Simulation summary

According to ωB97M-V//r²SCAN+rVV10 with a CCSD(T) cluster correction, the etch step (*O)2SiF2 + HCl(g) → (*O)SiClF2 + *OH (HCl breaking the Si-O back bond) on α-quartz SiO2(0001) with 9.7 geminal silanols per nm² (1.44 nm² cell) (remark: not checked against measurements) has an adsorption energy before reaction (negative if bound) of -0.48 eV and a reaction energy (from the separated reactants to the product) of 0.79 eV.

At the RPBE//r²SCAN+rVV10 level, the etch step (*Ge)(*GeH)(*Si)SiH + HF(g) → (*Ge)(*GeH)SiHF + *SiH (HF breaking the Si-Si back bond) on Si0.5Ge0.5(100)-(2×1), with one H on each dimer atom (at the Si that starts bonded to H at 1.49, Si at 2.36, Ge at 2.40 and Ge at 2.45 Å, whose 2.36 Å bond breaks, 1.22 nm² cell) (remark: not checked against measurements; one random arrangement of the alloy) shows an adsorption energy before reaction (negative if bound) of 0.03 eV and a reaction energy (from the separated reactants to the product) of -0.23 eV.